## CoSSe (P3m1, no. 156), freestanding sheet, N = 3 layers
r2SCAN+rVV10 results
mean NN distance: 2.265 Å
height difference Δz between the highest and lowest atoms: 12.88 Å
average layer-to-layer distance: 5.178 Å

## Ge4S2SeTe(0 1 0) slab (P21/m, no. 11), 3.9 Å thick
PBEsol results
mean NN distance: 2.486 Å
height difference between the highest and lowest nuclei in the film: 2.345 Å
shortest nearest-neighbor distance: 2.403 Å

## Cs2Tl3Cl5 (C2/m), (010) surface, 4.6 Å film
HSE06 results
mean NN distance: 3.020 Å
height difference between the highest and lowest nuclei in the film: 2.409 Å
shortest nearest-neighbor distance: 2.931 Å

## HfSe8Ti2V (P2/m, no. 10), freestanding sheet, 1-layer
r2SCAN+D3(BJ) results
mean NN distance: 2.549 Å
height difference Δz between the highest and lowest atoms: 3.111 Å
unit-cell parameter a: 6.161 Å
b lattice parameter: 7.127 Å

## HfMoSe10Sn3 (Cm, no. 8), freestanding sheet, 1-layer
r2SCAN+rVV10 results
mean NN distance: 2.635 Å
height difference Δz between the highest and lowest atoms: 3.564 Å
unit-cell parameter a: 3.706 Å
b lattice parameter: 32.64 Å

## Ca3Pt4Si2 (C2/m), (010) surface, 4.2 Å film
r2SCAN results
mean NN distance: 2.477 Å
height difference between the highest and lowest nuclei in the film: 2.657 Å
shortest nearest-neighbor distance: 2.300 Å

## Bi2F8Fe(1 1 0) slab (C2/m, no. 12), 11.5 Å thick
HSE06 results
mean NN distance: 2.097 Å
height difference between the highest and lowest nuclei in the film: 11.22 Å
shortest nearest-neighbor distance: 2.011 Å

## CsS2Sc(11-20) slab (P63/mmc, no. 194), 9.6 Å thick
HSE06 results
mean NN distance: 2.723 Å
height difference between the highest and lowest nuclei in the film: 9.405 Å
shortest nearest-neighbor distance: 2.436 Å

## Au8Ga2Sc(0 0 1) slab (P-1, no. 2), 14.8 Å thick
PBEsol results
mean NN distance: 2.669 Å
height difference between the highest and lowest nuclei in the film: 13.49 Å
shortest nearest-neighbor distance: 2.585 Å

## As2BaCaZn(1 1 0) slab (Cmc21, no. 36), 12.5 Å thick
PBEsol results
mean NN distance: 2.706 Å
height difference between the highest and lowest nuclei in the film: 11.88 Å
shortest nearest-neighbor distance: 2.438 Å

## Ba2Se3(0 1 0) slab (Cmc21, no. 36), 8.8 Å thick
PBEsol results
mean NN distance: 2.893 Å
height difference between the highest and lowest nuclei in the film: 5.502 Å
shortest nearest-neighbor distance: 2.748 Å

## MoS4Ti (Cm, no. 8), freestanding sheet, 1-layer
r2SCAN+D3(BJ) results
mean NN distance: 2.405 Å
height difference Δz between the highest and lowest atoms: 3.149 Å
unit-cell parameter a: 3.242 Å
b lattice parameter: 11.29 Å